{"formula": "GaN (gallium mononitride)", "case": "Be–vacancy defect pair (BeGa–VGa), charge -1, spin 3/2, about C1 symmetry, nucleus: Ga with 4 N at 1.93 to 1.96 Å, 4.75 Å from the atom with the most spin", "xc": "HSE", "e²qQ/h for ⁶⁹Ga [MHz]": 11.4, "η_EFG": 0.22, "spin density integrated over the atom's Voronoi cell [electrons]": -0.004, "s contribution to the site's PAW-sphere spin magnetisation [electrons]": -0.006, "p contribution to the site's PAW-sphere spin magnetisation [electrons]": -0.011, "d contribution to the site's PAW-sphere spin magnetisation [electrons]": 0.009}